Computed values

Q: What does r2SCAN meta-GGA give for Mn4GaAl5 in C2/m?
A: The principal plasma energy ratio ħω_p,mid/ħω_p,max is 1, the solar absorptance αs (flat surface) is 44 %, the T_vis (daylight, 200 nm thick film) is 0.00 %, the plasmonic quality factor −ε1/ε2 at 555 nm is 0.03, the reflectance at 555 nm is 50 % and the ΔR between polarizations at 555 nm is 2 points.